Computed values

## Sc3Ag2Ga4 in C2/m, no. 12
r2SCAN+rVV10 results
density of states within about 0.2 eV of the Fermi energy: 0.533 states/eV per atom

## LaZrNbN3(010) surface in P2_1/m, no. 11, 9.9 Å slab
HSE06 results
density of states within about 0.2 eV of the Fermi energy: 0.299 states/eV per atom

## NiNbGe2(100) surface in P4/nmm, no. 129, 11.0 Å slab
HSE06 results
density of states within about 0.2 eV of the Fermi energy: 0.278 states/eV per atom
spin polarisation near the Fermi level: -0.28 %
largest on-site spin moment: 0.663 μB

## Sr3Pd2Sn3 in C2/m
HSE06 results
density of states within about 0.2 eV of the Fermi energy: 0.402 states/eV per atom

## Y4PtIn3 in P4/mmm
HSE06 results
density of states within about 0.2 eV of the Fermi energy: 0.459 states/eV per atom

## CaRh2GeP(100) surface in I4mm, no. 107, 4.0 Å slab
r2SCAN+D3(BJ) results
density of states within about 0.2 eV of the Fermi energy: 0.532 states/eV per atom

## IrCo2Al4 in R-3m, no. 166
rev-vdW-DF2 results
density of states within about 0.2 eV of the Fermi energy: 0.599 states/eV per atom

## Sc5Rh4Sn(110) surface in P4/mmm, no. 123, 8.9 Å slab
HSE06 results
density of states within about 0.2 eV of the Fermi energy: 0.549 states/eV per atom

## L12 ZrPt3 in Pm-3m, (111) surface, 9.2 Å film
r2SCAN+D3(BJ) results
remark: doubtful
density of states within about 0.2 eV of the Fermi energy: 0.462 states/eV per atom

## MgY2 in Cmcm, (001) surface, 8.1 Å film
HSE06 results
density of states within about 0.2 eV of the Fermi energy: 1.239 states/eV per atom

## NiCuIn4, slab cut parallel to the (101) plane, roughly 7 Å in thickness, a {111} face of the cubic parent, outermost indium substituted with tin
HISS results
density of states within about 0.2 eV of the Fermi energy: 0.367 states/eV per atom

## TaGe in P213
HSE12 results
density of states within about 0.2 eV of the Fermi energy: 0.250 states/eV per atom

## Ir4CoAl5 in P4/mmm, no. 123
r²SCAN results
density of states within about 0.2 eV of the Fermi energy: 0.167 states/eV per atom
spin polarisation near the Fermi level: 39.36 %
shear modulus (VRH average): 133.4 GPa
Hill-averaged Young's modulus: 336.5 GPa
C11: 415.0 GPa
C12: 142.8 GPa

## Mg5Rh6Bi, slab cut parallel to the (010) plane, roughly 13 Å in thickness, a {110} face of the cubic parent, outermost magnesium substituted with cadmium
LDA results
remark: doubtful
density of states within about 0.2 eV of the Fermi energy: 0.498 states/eV per atom

## Ta4Ru5Zn(110) surface in P4/mmm, no. 123, 8.9 Å slab
GGA-PBEsol results
remark: doubtful
density of states within about 0.2 eV of the Fermi energy: 0.600 states/eV per atom

## LaC8(10-11) surface in P6/mmm, no. 191, 12.7 Å slab
GGA-PBEsol results
density of states within about 0.2 eV of the Fermi energy: 0.178 states/eV per atom

## ScRh3 in Pm-3m, (111) surface, 4.5 Å film
OFR2 results
density of states within about 0.2 eV of the Fermi energy: 1.691 states/eV per atom

## Ir2Si(110) surface in Fm-3m, no. 225, 11.9 Å slab
r2SCAN+SOC results
remark: doubtful
density of states within about 0.2 eV of the Fermi energy: 0.770 states/eV per atom

## NiCu5Al4(010) surface in Cm, no. 8, 8.1 Å slab
HSE06 results
density of states within about 0.2 eV of the Fermi energy: 0.304 states/eV per atom

## Rh8Cu(100) surface in I4/mmm, no. 139, 8.0 Å slab
r2SCAN+D3(BJ) results
density of states within about 0.2 eV of the Fermi energy: 1.587 states/eV per atom

## K2NbCl6 in P-3m1, no. 164
OFR2 results
density of states within about 0.2 eV of the Fermi energy: 1.105 states/eV per atom

## MoReS3Te in Pm, sheet, 3 layers
r2SCAN+D3(BJ) results
remark: doubtful: the cells may differ in a second way, such as a distortion that only some of them made, so their differences needn't come from the stated change
density of states within about 0.2 eV of the Fermi energy: 0.594 states/eV per atom

## LaYIrGa, slab cut parallel to the (010) plane, roughly 10 angstroms thick, using the ordered phase's crystallographic axes
r²SCAN results
density of states within about 0.2 eV of the Fermi energy: 0.759 states/eV per atom

## PtAg3, slab cut parallel to the (11-20) plane, roughly 8 Å in thickness, a {110} face of the cubic parent, outermost silver substituted with magnesium
r²SCAN results
remark: doubtful
density of states within about 0.2 eV of the Fermi energy: 0.409 states/eV per atom

## Ta4NbC5 in I4/m, (001) surface, 4.4 Å film
r2SCAN+SOC results
remark: doubtful
density of states within about 0.2 eV of the Fermi energy: 0.321 states/eV per atom

## YCo2Si2 in I4/mmm
LDA results
density of states within about 0.2 eV of the Fermi energy: 0.619 states/eV per atom

## Cr5MnRh6 in Cmmm, (010) surface, 16.9 Å film
GGA-PBEsol results
remark: not the ground state; doubtful
density of states within about 0.2 eV of the Fermi energy: 1.109 states/eV per atom
spin polarisation near the Fermi level: 9.83 %
largest on-site spin moment: 3.010 μB

## YbHg in Pm-3m, no. 221
HSE06 results
remark: doubtful
density of states within about 0.2 eV of the Fermi energy: 0.468 states/eV per atom
mean carrier speed at the Fermi energy: 8.335 10⁵ m/s

## RhNi3 in P6_3/mmc, no. 194
r²SCAN results
density of states within about 0.2 eV of the Fermi energy: 1.357 states/eV per atom
spin polarisation near the Fermi level: -77.27 %
largest on-site spin moment: 0.920 μB

## TaNbMoP3 in Cm, no. 8
vdW-DF3-opt2 results
density of states within about 0.2 eV of the Fermi energy: 0.397 states/eV per atom

## Ag4In5, slab cut parallel to the (100) plane, thickness ≈ 10 Å, Au substituted for the outermost In
rev-vdW-DF2 results
remark: doubtful: the cells may differ in a second way, such as a distortion that only some of them made, so their differences needn't come from the stated change
density of states within about 0.2 eV of the Fermi energy: 0.448 states/eV per atom

## Sc3Sb2Te in C2/m, no. 12
r2SCAN-L results
density of states within about 0.2 eV of the Fermi energy: 0.417 states/eV per atom